Task: estimate the DFT-r2SCAN result for a (001)-oriented film of Au2Al (~11 Å thick, outermost Au replaced by Cu).
Answer: density of states within about 0.2 eV of the Fermi level 0.258 states/eV per atom

Q: What does DFT-r2SCAN give for a (1 0 1) slab of Fe4CoSi (P4/mmm, no. 123) (d_slab = 10.6 Å)?
A: The density of states within about 0.2 eV of the Fermi level is 0.494 states/eV per atom, the spin polarisation near the Fermi level is -27.44 % and the largest spin moment on one atom is 3.127 μB.

Task: estimate the TASK result for a (1 1 0) slab of NbPd (P4/mmm, no. 123) (d_slab = 9.8 Å).
Answer: density of states within about 0.2 eV of the Fermi level 0.868 states/eV per atom

Task: estimate the r²SCAN+rVV10 result for a (1 1 0) slab of γ-FeSi2 (d_slab = 5.7 Å).
Answer: density of states within about 0.2 eV of the Fermi level 0.658 states/eV per atom

Q: What does DFT-r2SCAN give for the (001) surface of Pd6CuAl2 (Fmmm) (12.1 Å film)?
A: The density of states within about 0.2 eV of the Fermi level is 0.282 states/eV per atom.

Task: estimate the DFT-HSE06 result for the (11-20) surface of δ-Al3Ni2 (P-3m1) (6.0 Å film) (remark: doubtful).
Answer: density of states within about 0.2 eV of the Fermi level 0.372 states/eV per atom

Q: What does DFT-PBEsol give for a (0 0 1) slab of HfNb2Ge (Cmcm, no. 63) (d_slab = 6.1 Å)?
A: The density of states within about 0.2 eV of the Fermi level is 1.105 states/eV per atom.

Task: estimate the DFT-PBEsol result for the (110) surface of Ag3Cu (P4/mmm) (8.0 Å film) (remark: doubtful).
Answer: density of states within about 0.2 eV of the Fermi level 0.362 states/eV per atom

Task: estimate the DFT-PBEsol result for Mo3CoNi2Si3 (Imm2, no. 44).
Answer: density of states within about 0.2 eV of the Fermi level 0.856 states/eV per atom

Q: What does DFT-r2SCAN give for a (1 0 0) slab of Ca2Pd2Bi (C2/c, no. 15) (d_slab = 19.4 Å)?
A: The density of states within about 0.2 eV of the Fermi level is 0.301 states/eV per atom.

Task: estimate the DFT-HSE06 result for the (110) surface of MgNiN (P4/mmm) (11.0 Å film).
Answer: density of states within about 0.2 eV of the Fermi level 0.170 states/eV per atom and spin polarisation near the Fermi level -91.58 %

Task: estimate the DFT (LDA) result for a (1 0 1) slab of BaFe2Si2 (I4/mmm, no. 139) (d_slab = 11.4 Å).
Answer: density of states within about 0.2 eV of the Fermi level 0.965 states/eV per atom, spin polarisation near the Fermi level -37.78 % and largest spin moment on one atom 1.676 μB

Q: What does MS1 give for the (001) surface of Rb (I4/mmm) (10.7 Å film) (remark: doubtful)?
A: The density of states within about 0.2 eV of the Fermi level is 1.137 states/eV per atom.

Q: What does DFT (LDA) give for a (11-20) slab of BaTiH4 (R-3m, no. 166) (d_slab = 8.6 Å)?
A: The density of states within about 0.2 eV of the Fermi level is 0.374 states/eV per atom.

Q: What does r²SCAN+SOC give for a (1 1 0) slab of RuAl8 (I4/mmm, no. 139) (d_slab = 11.9 Å)?
A: The density of states within about 0.2 eV of the Fermi level is 0.461 states/eV per atom.

Task: estimate the LDA (VWN) result for AuSn2Sb (R-3m, no. 166).
Answer: density of states within about 0.2 eV of the Fermi level 0.444 states/eV per atom and mean Fermi velocity 9.511 10⁵ m/s

Q: What does DFT-r2SCAN give for a (10-11) slab of HfNi6Si6 (P6/mmm, no. 191) (d_slab = 3.7 Å)?
A: The density of states within about 0.2 eV of the Fermi level is 0.781 states/eV per atom.

Q: What does BEEF-vdW give for a two-dimensional (2D) nanosheet of TaPtS2Se2 (Cm, no. 8) (3 ML)?
A: The density of states within about 0.2 eV of the Fermi level is 0.660 states/eV per atom.

Task: estimate the DFT-PBEsol result for a (0 0 1) slab of Zr2BN (Cmcm, no. 63) (d_slab = 12.7 Å).
Answer: density of states within about 0.2 eV of the Fermi level 0.360 states/eV per atom

Task: estimate the DFT-r2SCAN result for a (1 1 0) slab of CoPtNi2Al4 (P4mm, no. 99) (d_slab = 8.1 Å).
Answer: density of states within about 0.2 eV of the Fermi level 0.359 states/eV per atom, spin polarisation near the Fermi level -8.18 % and largest spin moment on one atom 1.301 μB

Task: estimate the HISS result for the (11-20) surface of In5As2Sb3 (R-3m) (6.1 Å film).
Answer: density of states within about 0.2 eV of the Fermi level 0.408 states/eV per atom

Q: What does WC give for a (1 0 0) slab of Y2RhAl4Ge2 (I4/mmm, no. 139) (d_slab = 4.2 Å)?
A: The density of states within about 0.2 eV of the Fermi level is 0.436 states/eV per atom.

Task: estimate the DFT-HSE06 result for TiCoNiZn (I-4m2, no. 119).
Answer: density of states within about 0.2 eV of the Fermi level 0.295 states/eV per atom and mean Fermi velocity 5.806 10⁵ m/s

Q: What does DFT-HSE06 give for the (110) surface of HfTiPdCu (P4mm) (9.1 Å film)?
A: The density of states within about 0.2 eV of the Fermi level is 0.505 states/eV per atom.